{"formula": "diamond cubic silicon", "sg": "Fd-3m", "case": "Mn_Si center, net magnetization 3 μB (q = 0), 4 μB (q = -1)", "xc": "DD-r²SCAN", "remark": "may be a broken-symmetry spin state; such barriers missed their lab check, and real ones can be far lower", "Marcus capture barrier (electron capture at charge 0) [eV]": 0.42, "Marcus capture barrier (hole capture at charge -1) [eV]": 0.74}
{"formula": "monoclinic hafnium oxide", "case": "Ta_i center, net magnetization 0 μB (q = +1), 1 μB (q = 0)", "xc": "r2SCAN", "remark": "the host also self-traps holes; from an extrapolated curve; such barriers missed their lab check, and real ones can be far lower", "Marcus capture barrier (hole capture at charge 0) [eV]": 2.05}